First-principles data

| Compound | Symmetry | Theory | Pressure coefficient of the band gap dE_g/dP [meV/GPa] | Calculated band gap volume deformation potential [eV] | Calculated volume deformation potential of the minimum direct band gap [eV] | Bulk modulus of elasticity [GPa] |
|---|---|---|---|---|---|---|
| Ti(SO3)2 | P21/c | r2SCAN+U | -76.5 | 2.05 | 2.23 | 26.8 |
| barium scandium oxide (BaSc2O4) | Fd-3m, No. 227 | DFT (r2SCAN) | 4.9 | -0.65 | -1.67 | 130 |